DFT (r2SCAN) run on rutile SnO2 (P42/mnm), vacancy of O next to a vacancy of O, charge +2, atom: O with 3 Sn at 2.04 to 2.09 Å, 2.8 Å from the defect (remark: the vacancy's electrons may be shared out unevenly) finished: O Bader charge q (ground state) = -1.27 e, defect-induced change in the Bader charge on oxygen = 0.02 e
LAK + Boltzmann transport run on CsCl-type RuSi(110) roughened by 0.5 monolayer of its own atoms on random lattice sites, mean of 2 samples, 96 Å² surface cell (remark: the same calculation in r2SCAN missed its lab check on pure metals; a wider cell would probably scatter more) finished: surface diffuseness 1 − p (0 = fully specular) = 0.581, thickness-normalized surface resistivity contribution, Δρ·t per surface, thick film, current-direction average = 18.77 μΩ cm nm, resistivity increase due to surface scattering times film thickness, per surface, for thick films carrying current along [001] = 17.33 μΩ cm nm, resistivity increase due to surface scattering times film thickness, per surface, for thick films carrying current along [1-10] = 20.22 μΩ cm nm
PBEsol on HSE06 geometries run on baddeleyite-type HfO2, Va_{Hf} center, charge +1, spin 1/2, about C1 symmetry, nucleus: Hf with 7 O at 2.02 to 2.24 Å, 4.22 Å from the atom with the most spin (remark: a lower, rearranged state exists; the state is in doubt) finished: Voronoi spin population of the atom = 0.009 electrons
DFT (r2SCAN) run on amorphous InGaZnO4 with a low mass density of 5.24 g cm⁻³, O atom (bonded to 2 Ga and 1 Zn; 2.91 Å from the defect) at an O vacancy holding one H (charge +1; as H on metal; the missing O was bonded to 2 In and 1 Zn; nearest metals In at 2.0 Å, In at 2.1 Å, Zn at 2.2 Å, Zn at 3.1 Å and Ga at 3.2 Å) (remark: not checked against measurements; a learned potential made the glass; without the cell's charged background, about 0.2 eV higher per unit of positive charge; with the core hole its sign may differ) finished: O 1s binding energy shift without final-state effects, relative to the O average in the defect-free film = -0.05 eV, initial-state ΔBE(O 1s) vs. the same atom without the defect = 0.22 eV
HSE06 ΔSCF run on SiO2 on the polar faces of 4H-SiC, O atom (bonded to 2 Si at 1.61 to 1.67 Å with an angle of 118°; 1.7 Å from the defect's centre; 3.0 Å into the amorphous SiO2 from the interface at the Si face (0001) of 4H-SiC) at a Si dangling bond (backed by three O) (charge 0; spin moment 1 μB; 4.6 Å into the amorphous SiO2 from the interface at the Si face (0001) of 4H-SiC) in a stack (remark: atoms' shifts narrowly missed their lab check; one small model of the interface; the mean of any spin-split line) finished: O 1s BE shift (reference: mean peak position inside the amorphous SiO2, defect absent) = -0.31 eV
one-shot HSE06 on r2SCAN+rVV10 orbitals and geometries run on t-Hf0.5Zr0.5O2 (112) slab in vacuum (P42/nmc, 8 cation layers), hkl relative to a 3.6 Å × 3.6 Å × 5.2 Å cell, alternating Hf and Zr cation planes, unpassivated (remark: not checked against measurements; the film left that phase as it relaxed, and what it became depends on the search) finished: slab energy in excess of the bulk crystal divided by the total area of both surfaces = 1.391 J/m^2, total energy relative to the bulk m-phase (P21/c) = 523.8 meV per cation
optB88-vdW//r2SCAN+rVV10 run on bare Mo(110), reaction Mo(C6H6)2 → C12H11Mo* + H* (by C-H scission) at a full inhibitor layer of acetic acid (bound by AcOH → C2H3O* + O* + ½ H2; 3.9 per nm²), 1.54 nm² cell (remark: not checked against measurements; a structure isn't fully relaxed; the top may be a constrained point on the way into the layer) finished: ETS relative to the separated reactants = 1.24 eV, inhibitor-induced shift in transition-state energy (inhibited minus uninhibited surface, each at its best site) = 3.87 eV
scalar-relativistic r2SCAN run on free pair of neutral zirconium and iodine atoms, energetically lowest electronic state obtained finished: highest occupied orbital eigenvalue εH at 0.8 Å = -3.22 eV, highest occupied orbital eigenvalue εH at 0.9 Å = -3.23 eV, highest occupied orbital eigenvalue εH at 1 Å = -3.26 eV, highest occupied orbital eigenvalue εH at 1.1 Å = -3.37 eV, highest occupied orbital eigenvalue εH at 1.2 Å = -3.50 eV, highest occupied orbital eigenvalue εH at 1.3 Å = -3.57 eV
r2SCAN+rVV10 + transition-state theory with a kT/h prefactor run on a Ga dangling bond (backed by two As and one O) near the interface of Al2O3 on cation-terminated In0.5Ga0.5As(001), 0.5 Å into the In0.5Ga0.5As from interface 2, the lower cation-terminated (001) face of In0.5Ga0.5As against Al2O3, total charge 0, reaction: Ga-H + HF → Ga-F + H2 (remark: one path at one site in one model; not checked against measurements) finished: common logarithm of the zero-point-corrected back-reaction rate in s⁻¹ at 125 °C = 2.1, common logarithm of the zero-point-corrected back-reaction rate in s⁻¹ at 400 °C = 6.8
r2SCAN+rVV10 run on Yb-doped tetragonal (P42/nmc) Hf0.5Zr0.5O2 with Yb on 6.25% of cation sites and compensating vacancies on 1.56% of O sites, no applied stress, one SQS realization with cell contents Hf15Zr15Yb2O63 (remark: not checked against measurements) finished: direction-averaged optical permittivity = 4.88
DFT (r2SCAN) run on interstitial H near the monoclinic ZrO2(001)/amorphous SiO2 interface, 4.7 Å into the monoclinic ZrO2 from interface 1, bonded to 1 O at charge +1, bonded to 3 Zr at charge -1, Fermi level at the VBM of monoclinic ZrO2, against H2 molecules (remark: one site in one model; the H stays a proton, with its electrons on the stack's own atoms; not checked against measurements) finished: ΔEf, charge state 0 = 2.15 eV
hybrid DFT (HSE06) run on an O vacancy near the interface of amorphous Al2O3 on amorphous InGaZnO4, 1.6 Å into the amorphous InGaZnO4 from interface 2, at a site bonded to 2 In + 2 Zn (remark: one site in one model; one charge is only metastable; the glass itself may hold the carrier; includes a wider rearrangement of the stack; not converged with the cell's size; a lower structure may be missing; this method missed its lab check; includes rebonding) finished: Franck–Condon (vertical) transition level from charge +1 to +2, above Ev of a-InGaZnO4 = 1.42 eV, E_rel (q: +1 → +2, after the vertical transition) = 1.88 eV, ΔQ = (Σ mi ΔR_i²)^½ between charge states +2 and +1 = 13.0 amu^½ Å
TASK on r2SCAN geometries run on β-Ga2O3 (C2/m) containing W_Ga defects at 6.3×10²⁰ cm⁻³ (1.67% of all Ga sites), ordered neutral dopants, site CN = 6 (O neighbors), undoped-host lattice (r2SCAN), site sym. m, w/o SOC (remark: not checked against measurements) finished: atom-projected weight of W at the conduction band edge EC = 2.9 %, minority-spin CBM minus majority-spin CBM = 0.008 eV
transition-state theory on r2SCAN+rVV10 run on bare Ru(0001) surface, reaction Ru(tmm)(CO)3 → Ru(tmm)(CO)2* + CO* (Ru(tmm)(CO)3 = tricarbonyl(trimethylenemethane)ruthenium) at a full inhibitor layer of N,N-dimethylaniline (bound by PhNMe2 → C8H10N* + ½ H2; 1.9 per nm²), less one molecule per cell,, at a gas pressure of 10 Pa, in a 1.57 nm² simulation cell (remark: not checked against measurements; with estimated vibrations) finished: log10 of the reverse rate constant in s⁻¹ at 250 °C = 11.0, log10 of the reactive sticking coefficient at 250 °C = 0.0
hybrid DFT (HSE06) run on bixbyite In2O3, Ag_{In} center, substitutional on Wyckoff letter d (multiplicity 24), surrounded by 6 oxygen atoms averaging 2.19 Å away (remark: less sure for a partly filled d or f shell; a charge may not be stable; the carriers may be the host's own; the host's gap may be too narrow) finished: (2+/+) CTL above the VBM = 0.13 eV, (2+/+) CTL below the CBM = 2.47 eV
r2SCAN+rVV10 with spin–orbit coupling run on in-layer S_int in 2H-WS2 (free-standing monolayer, εxx = εyy = +4%) (remark: the same atoms are lower as another defect; an unsure charge correction; such values missed their lab check) finished: (0/2-) CTL above the VBM = 1.58 eV, (0/2-) CTL below the CBM = -0.59 eV, vacuum-aligned ε(0/-2) = -4.10 eV
optB88-vdW//rev-vdW-DF2 run on CH2NH adspecies on the Al termination of Al3Ti(110) (remark: the same calculation in rev-vdW-DF2 missed its lab check) finished: chemisorption or physisorption energy (negative if bound) = -1.64 eV, formation energy relative to CH4(g), NH3(g) and H2(g) = 0.71 eV
ωB97M-V//ωB97X-D3(BJ) run on gaseous MoCl5(NH2), name: amidopentachloromolybdenum (remark: not checked against measurements) finished: vertical IE = 10.53 eV, adiabatic ionization energy (rearranged cation) = 8.46 eV
CCSD(T)//ωB97X-D3(BJ) run on the gas-phase ion-pair formation e⁻ + CF3NO → CF3N⁺ (rearranged) + O⁻ + e⁻, parent molecule: trifluoronitrosomethane (remark: not checked against measurements) finished: thermochemical threshold at 0 K = 14.98 eV
PBEsol ΔSCF on r2SCAN+rVV10 geometries run on pristine (010) facet of Pnma NiSi (smallest lattice constant b), O atom (in O3Ru; bonded to Ru, and to Si of the surface) of reacted RuO4 (split into O3Ru (on Ni and Si) and O (on Si)), adsorbed at a surface density of 0.89 × 10¹⁴ per cm² (remark: its lab check passed, but had no case like this; the thin slab distorts; the surface is metastable, as it has a lower form; other products may be lower) finished: Fermi-referenced O 1s XPS binding energy calibrated to a single measured peak = 529.36 eV
ωB97M-V//ωB97X-D3(BJ) run on gaseous GaCl2(NH3), name: amminedichlorogallium (remark: not checked against measurements) finished: vertical IE = 7.99 eV, first adiabatic ionization energy = 6.64 eV, vertical electron affinity = 1.40 eV, adiabatic EA (anion relaxes to weakly associated fragments) = 2.47 eV, VDE of the anionic complex of weakly interacting fragments = 3.98 eV
ωB97M-V//r2SCAN+rVV10 with a CCSD(T) cluster correction run on α-cristobalite SiO2(101) surface with a single-silanol density of 4.9 nm⁻², reaction O-SiMe2(NMe2)* + H → O-SiMe(NMe2)(CH2)* + H2 (hydrogen abstraction by a radical; following O-H* + SiMe2(NMe2)2 → O-SiMe2(NMe2)* + HNMe2; the grafted Si is bonded to one O of the surface), 1.63 nm² simulation cell (remark: not checked against measurements) finished: pre-reaction adsorption energy, negative when bound = 0.00 eV, E(separated products) − E(separated reactants) = -0.04 eV, ΔE_rxn from the separated reactants to the adsorbed products, prior to desorption = -0.12 eV, desorption energy of the volatile product = 0.08 eV
ωB97M(2)//PBE0-D3(BJ) run on gas-phase reaction Mo2Cl10 → 2 MoCl5 (remark: not checked against measurements; a ground state's spin is unsure) finished: 298 K dissociation enthalpy = 73.9 kJ mol⁻¹
DD-PBE0 on r2SCAN geometries run on interstitial Co in amorphous HfO2, average of the lowest-energy sites of the cells (remark: not checked against measurements; a learned potential made the glass) finished: (3+/2+) CTL above the VBM = 1.56 eV, (2+/+) CTL above the VBM = 3.77 eV, (+/0) CTL above the VBM = 4.56 eV, (0/-) CTL above the VBM = 4.87 eV
r2SCAN+rVV10 with HSE06 band edges run on As2Se3 (C2/m), O on Se's site, on the 4i site with 3 As neighbours at a mean 2.64 Å, in the growth that favours it most, with chemical potentials relative to the elements of -2.17 eV for O and -0.2 eV for Se (remark: not checked against measurements) finished: formation energy at the VBM for charge state +2 = 1.24 eV, formation energy at the VBM for charge state -1 = 1.90 eV
rev-vdW-DF2 run on clean (-111) surface of monoclinic ZrO2, ordered monolayer of the carboxylic acid C5H10O2 (R-COOH → RCOO* + H*, R = butyl, H* on a surface anion), grafting density 2.25 molecules/nm², 1 per simulation cell (remark: not checked against measurements) finished: average reaction energy per adsorbate (uncoated surface and gas as reference, negative = favourable) = -2.69 eV, reaction energy per unit area relative to the uncoated surface and gas-phase molecules (negative = favorable) = -6.1 eV/nm²
DFT (r2SCAN) run on Cu (Fm-3m, cubic), pair of substitutional titanium (replacing copper) and interstitial oxygen atoms, cell with 108 lattice sites, defect–defect distance 1.82 Å, 4 bridging host atoms, O 5-fold coordinated to Cu finished: change in relaxation volume upon pair formation = -0.2 Å^3, largest displacement among the host lattice atoms = 0.22 Å, partial charge on titanium from Bader analysis = 1.50 e, nearest Ti–Cu separation = 2.53 Å, off-center displacement of Ti = 0.09 Å, partial charge on oxygen from Bader analysis = -1.17 e
rev-vdW-DF2 run on Ti in place of one Al atom 2.8 Å below the Al-terminated RuAl(100) surface finished: h_Ti above the clean-surface top atomic plane = -2.86 Å, off-centre displacement of the titanium atom = 0.04 Å, shortest Ti–Ru distance = 2.58 Å, shortest Ti–Al distance = 2.88 Å, net charge on titanium (Bader partitioning) = 1.33 e, max. host atom displacement = 0.04 Å
rev-vdW-DF2//r2SCAN+rVV10 run on clean silicon (001) surface with a 2×1 reconstruction, reaction Si2H6(g) → Si2H5* + H* (dissociative adsorption; Si2H5 goes to the P atom and H to the Si atom) at the two atoms of one dimer (bare Si and bare P), 2.36 nm² simulation cell (remark: r2SCAN+rVV10 missed its lab check on barriers) finished: energy barrier measured from the adsorbed state = 0.49 eV, ETS relative to separated reactants = -0.05 eV, reverse barrier height Eb,rev = 1.50 eV, overall activation energy, largest rise from any state to a later one = 0.49 eV
hybrid DFT (HSE06) run on trigonal YOF, C_{F} center, atoms exchanged with reservoirs of the pure elements (remark: an unsure finite-size correction; not checked against measurements) finished: formation energy at the VBM for charge state +5 = -5.21 eV
ωB97M-V//ωB97X-D3(BJ) run on gas-phase conversion of SiH3N(CH3)2 to SiH3NHNH2 via protonolysis by N2H4 with release of HN(CH3)2 (remark: this method missed its lab check on activation energies) finished: ΔH‡(298 K) relative to separated reactants on the singlet surface = 92.5 kJ mol⁻¹
hybrid DFT (HSE06) run on missing O atom near the interface of amorphous HfO2 with amorphous InGa3Zn2O8, z = 5.5 Å into a-HfO2 (z = 0 at interface 2), bonding neighbors: 4 Hf (remark: one site in one model) finished: total spin moment in charge state +1 = 1 Bohr magnetons, shortest Hf-Hf distance across the vacancy in charge state +1 = 3.24 Å, highest Hirshfeld atomic spin density, on Hf, q = +1 = 0.30 Bohr magnetons